Q: What does transition-state theory on r2SCAN+rVV10 give for the reaction Si-OH + CH3OH → Si-OCH3 + H2O of one molecule with one Si-OH bond in amorphous SiO2 with one OH group to six Si (modelled as Si36O75H6) (at one 1.61 Å bond picked as typical, with the attacked Si bonded to 4 O, and the leaving O to 1 H and 1 Si at an angle of 123° to the bond) (remark: not checked against measurements; the glass is a bond-switching model; other bonds change too; may be several orders of magnitude too high; no tunnelling or back reaction)?
A: The reaction rate per bond at 25 °C in equilibrium with a gas reservoir at 1 bar (log10 of the value in s⁻¹) is -14.6.

Task: estimate the transition-state theory on r2SCAN+rVV10 result for the reaction P=O + HCl → P(Cl)-OH of one molecule with one P=O bond in BPSG with an atomic ratio B:P:Si = 3:2:14 (modeled as Si28B6P4O75) (at one representative 1.45 Å bond, attacked P with P–O bond lengths of 1.45, 1.56, 1.56 and 1.58 Å, double-bonded O bound to 1 P) (remark: not checked against measurements; the glass is a bond-switching model; rough, as the saddle's unstable mode wasn't resolved; includes a lasting rearrangement of the glass; no tunnelling or back reaction).
Answer: reaction rate per bond at 400 °C in equilibrium with a gas reservoir at 1 bar (log10 of the value in s⁻¹) -1.6 and reaction rate per bond at 900 °C in equilibrium with a gas reservoir at 1 bar (log10 of the value in s⁻¹) 1.4

Task: estimate the transition-state theory on r2SCAN+rVV10 result for the reaction Si-O + NH3 → Si-NH2 + H-O of one molecule with one Si-O bond in non-crystalline TiSi2O6 (attack at the Si of one SiO4 unit, 1.63 Å bond taken as typical, leaving O shared by 2 Si with a bridging angle of 126°) (remark: not checked against measurements; a learned potential made the glass; other bonds change too; the search is unsure in glasses with a metal; counted from a lower form of the glass; no tunnelling or back reaction).
Answer: reaction rate per bond at 400 °C in equilibrium with a gas reservoir at 1 bar (log10 of the value in s⁻¹) -7.7 and reaction rate per bond at 900 °C in equilibrium with a gas reservoir at 1 bar (log10 of the value in s⁻¹) -2.2

Q: What does transition-state theory on r2SCAN+rVV10 give for the reaction Si-O + NH3 → Si-NH2 + H-O of one molecule with one Si-O bond in amorphous Y2Si2O7 (at one 1.67 Å bond picked as typical, with the attacked Si bonded to 4 O, and the leaving O to 2 Si at an angle of 123° to the bond) (remark: not checked against measurements; a learned potential made the glass; other bonds change too; the search is unsure in glasses with a metal; rough, as the saddle's unstable mode wasn't resolved; no tunnelling or back reaction)?
A: The reaction rate per bond at 400 °C in equilibrium with a gas reservoir at 1 bar (log10 of the value in s⁻¹) is -16.4 and the reaction rate per bond at 900 °C in equilibrium with a gas reservoir at 1 bar (log10 of the value in s⁻¹) is -7.5.

Task: estimate the transition-state theory on r2SCAN+rVV10 result for the reaction Si-O + H2S → Si-SH + H-O of one molecule with one Si-O bond in non-crystalline Si2N2O (at a typical Si–O–Si linkage of 163°, breaking bond 1.61 Å, target Si bonded to 1 O and 3 N, leaving O to 2 Si) (remark: not checked against measurements; a learned potential made the glass; other bonds change too; may be several orders of magnitude too high; the highest of 2 saddles; a higher saddle may lie on the way; no tunnelling or back reaction).
Answer: reaction rate per bond at 25 °C in equilibrium with a gas reservoir at 1 bar (log10 of the value in s⁻¹) -56.9

Task: estimate the transition-state theory on r2SCAN+rVV10 result for the reaction Si-Si + NH3 → Si-NH2 + H-Si of one molecule with one Si-Si bond in amorphous SiOₓ with x = 1.75 (modelled as Si40O70) (at one 2.31 Å bond picked as typical, with the attacked Si bonded to 3 O and 1 Si, and the leaving Si to 3 O and 1 Si at angles of 104°, 112° and 113° to the bond) (remark: not checked against measurements; the glass is a bond-switching model; other bonds change too; may be several orders of magnitude too high; no tunnelling or back reaction).
Answer: reaction rate per bond at 25 °C in equilibrium with a gas reservoir at 1 bar (log10 of the value in s⁻¹) -50.7

Task: estimate the transition-state theory on r2SCAN+rVV10 result for the reaction Si-O + NH3 → Si-NH2 + H-O of one molecule with one Si-O bond in amorphous La2Si2O7 (at one 1.61 Å bond picked as typical, with the attacked Si bonded to 4 O, and the leaving O to 1 Si and 2 La at angles of 95° and 139° to the bond) (remark: not checked against measurements; a learned potential made the glass; other bonds change too; the search is unsure in glasses with a metal; the attacked bond doesn't fully break; no tunnelling or back reaction).
Answer: reaction rate per bond at 400 °C in equilibrium with a gas reservoir at 1 bar (log10 of the value in s⁻¹) -11.6 and reaction rate per bond at 900 °C in equilibrium with a gas reservoir at 1 bar (log10 of the value in s⁻¹) -4.4

Task: estimate the transition-state theory on r2SCAN+rVV10 result for the reaction Si-O + NH3 → Si-NH2 + H-O of one molecule with one Si-O bond in non-crystalline Hf2Si2O5N2 (for one 1.6 Å bond taken as typical, between an attacked Si with 2 O and 2 N nearest neighbours and a leaving O with 1 Si and 2 Hf at 94° and 154° to the bond) (remark: not checked against measurements; a learned potential made the glass; other bonds change too; the search is unsure in glasses with a metal; the highest of 3 saddles; rough, as the saddle's unstable mode wasn't resolved; a higher saddle may lie on the way; no tunnelling or back reaction).
Answer: reaction rate per bond at 400 °C in equilibrium with a gas reservoir at 1 bar (log10 of the value in s⁻¹) -14.4 and reaction rate per bond at 900 °C in equilibrium with a gas reservoir at 1 bar (log10 of the value in s⁻¹) -6.5

Task: estimate the transition-state theory on r2SCAN+rVV10 result for the reaction Al-O + NH3 → Al-NH2 + H-O of one molecule with one Al-O bond in non-crystalline Al3O3N (at one 1.78 Å bond picked for a low transition state and for a low product, with the attacked Al bonded to 4 O and 1 N, and the leaving O to 3 Al at angles of 131° and 134° to the bond) (remark: not checked against measurements; a learned potential made the glass; other bonds change too; may be several orders of magnitude too high; the search is unsure in glasses with a metal; the attacked bond doesn't fully break; no tunnelling or back reaction).
Answer: reaction rate per bond at 25 °C in equilibrium with a gas reservoir at 1 bar (log10 of the value in s⁻¹) -14.7

Task: estimate the transition-state theory on r2SCAN+rVV10 result for the reaction Mg-O + H2 → Mg-H + H-O of one molecule with one Mg-O bond in non-crystalline MgSiO3 (at one 2.01 Å bond chosen for a low-lying TS, where the attacked Mg has 4 O neighbors and the leaving O has 1 Si and 3 Mg, at 88°, 91° and 122° to the bond) (remark: not checked against measurements; a learned potential made the glass; other bonds change too; may be several orders of magnitude too high; the search is unsure in glasses with a metal; rough, as the saddle's unstable mode wasn't resolved; includes a lasting rearrangement of the glass; a higher saddle may lie on the way; no tunnelling or back reaction).
Answer: reaction rate per bond at 25 °C in equilibrium with a gas reservoir at 1 bar (log10 of the value in s⁻¹) -16.4

Q: What does transition-state theory on r2SCAN+rVV10 give for the reaction Si-C + H2S → Si-SH + H-C of one molecule with one Si-C bond in amorphous SiOCN with 11 at.% H (Si40O40N18C10H14 model) (bond length 1.98 Å, site chosen for a low transition state and low product, attacked atom Si (2 O, 1 N, 1 C), leaving atom C (2 H, 2 Si, at 97°, 109° and 140° to the bond)) (remark: not checked against measurements; the glass is a bond-switching model; may be several orders of magnitude too high; includes a lasting rearrangement of the glass; no tunnelling or back reaction)?
A: The reaction rate per bond at 25 °C in equilibrium with a gas reservoir at 1 bar (log10 of the value in s⁻¹) is -14.5.